diamond (C), Be–Ge complex (Be(C)–Ge(C)), in its lowest form at each charge by HSE06 -> change in defect formation energy at -1.5% volumetric strain under hydrostatic deformation, charge state 0 484 meV, change in defect formation energy at +1.5% volumetric strain under hydrostatic deformation, charge state 0 -479 meV, strain-induced change in formation energy of the defect in charge state 0, most favourable orientation, (001) biaxial strain of -2% 1102 meV, strain-induced change in formation energy of the defect in charge state 0, most favourable orientation, (001) biaxial strain of +2% -1158 meV, formation enthalpy change of the defect in charge state 0 with uniaxial loading along [110] to -1% strain, preferred orientation 145 meV, formation enthalpy change of the defect in charge state 0 with uniaxial loading along [110] to +1% strain, preferred orientation -400 meV